Simulation summary

When a surface Ir atom (bonded to 9 Ir, and to O of the adsorbate; 0.1 Å above the adsorbate-free surface's top heavy atom) beside intact adsorbed SiMe3(OH) on bare Ir(111) (coverage 0.98 per nm²) is calculated with r²SCAN ΔSCF on r²SCAN+rVV10 geometries (remark: its lab check passed, but had no case like this), the binding energy of the Ir 4f7/2 photoemission line (zero at the Fermi level, calibrated using one measured line) is 60.65 eV, the Ir 4f7/2 binding energy shift relative to the substrate peak is -0.16 eV, the initial-state contribution to the Ir 4f7/2 core-level shift relative to the substrate peak is -0.18 eV and the final-state component of the Ir 4f7/2 CLS (referenced to the substrate line) is 0.02 eV.